Simulation summary

wet-chemical Ge-Si bond oxidation in native-oxide-capped SiGe (cluster model Ge(OSiH$_{3}$)(SiH$_{3}$)$_{2}$-SiH$_{3}$) by aqueous HO$_{2}$⁻, +3 explicit H₂O, c(etchant) = 1 mol/L, stepwise oxidation, alternative to the most favorable path found by LC-ωPBE-D3(BJ)/SMD//B3LYP-D4 (remark: this method missed its lab check; the vibrations don't confirm a saddle; ωB97M-V's barriers for Ge and SiGe are far above those from measured etch rates) → Gibbs energy barrier at 25 °C (largest rise from the reactants or any minimum reached first) 52.9 kJ/mol
gaseous niobium pentachloride (NbCl5), Cl atom (bonded to Nb; Cl-Nb 2.27 Å; one of 3 alike), molecule in vacuo by r2SCAN ΔSCF on r2SCAN+rVV10 geometries (remark: its lab check passed, but lacked some of these elements) → core-level Cl 2p3/2 binding energy (from the vacuum level, calibrated to one measured line) 206.10 eV, core-level Cl 2p3/2 binding-energy shift (relative to Cl bonded to H in gaseous HCl) -1.29 eV, initial-state part of the Cl 2p3/2 shift (relative to Cl bonded to H in gaseous HCl) 0.60 eV, final-state (screening) part of the Cl 2p3/2 shift (relative to Cl bonded to H in gaseous HCl) -1.89 eV
3C-silicon carbide, defect pair of a P dopant on a Si site and a B dopant on a C site, lowest formation energy configuration for each q by r²SCAN (remark: not checked against measurements) → relaxation volume (charge +1, Fermi level at the valence band top) 2.4 Å³, relaxation volume (charge +1, Fermi level at the conduction band bottom) 2.0 Å³, slope of the formation energy with tensile biaxial strain in the (001) plane (charge +1, Fermi level at the valence band top, minimum over orientations) -66 meV/%, slope of the formation energy with tensile biaxial strain in the (001) plane (charge +1, Fermi level at the valence band top, maximum over orientations) -6 meV/%, slope of the formation energy with tensile strain under uniaxial stress along [110] (charge +1, Fermi level at the valence band top, minimum over orientations) -44 meV/%, slope of the formation energy with tensile strain under uniaxial stress along [110] (charge +1, Fermi level at the valence band top, maximum over orientations) 38 meV/%
the reaction CH3C(CH)CH2* → CH3C(C)CH2* + H* on Al-terminated RuAl(100) by RPBE//rev-vdW-DF2 → activation barrier from the adsorbed reactant 1.28 eV
the aqueous reaction H2O2 + In(OH)2(SbH2)(H2O) → H2O + In(OH)2(OSbH2)(H2O), undissociated molecules at 1 mol/L in pure water, no explicit solvent by ωB97M-V/SMD//B3LYP-D4 (remark: checked against only a few measurements) → Gibbs energy of reaction at 25 °C -285.9 kJ/mol, electronic energy of reaction -294.6 kJ/mol
hydrogen interstitial embedded in the layer of an unsupported 2H-WSe$_{2}$ monolayer by r2SCAN+rVV10 (remark: not checked against measurements) → binding energy of the free neutral atom to the sheet (positive if bound) 0.95 eV
the reaction MoCl5* + SiCl3* → MoCl4* + SiCl4* on Si-terminated Mo3Si(110) by r2SCAN+rVV10//rev-vdW-DF2 (remark: the same calculation in rev-vdW-DF2 missed its lab check; the top lies below the separated reactants or products) → activation barrier from the separately adsorbed reactants 0.80 eV
amorphous Al$_{2}$O$_{3}$ with 7.2 OH per 100 Å² of surface, reaction O-H* + MoO2Cl2 → O-MoO2Cl* + HCl at a full inhibitor layer of aniline (bound by aniline + OH* → C6H6N* + H2O; 4.5 per nm²), lateral cell area: 1.11 nm² by r2SCAN+rVV10 (remark: not checked against measurements; one patch of a glass that a learned potential made; the slab has a lower form) → reaction energy (from the separated reactants to the separated products) 0.82 eV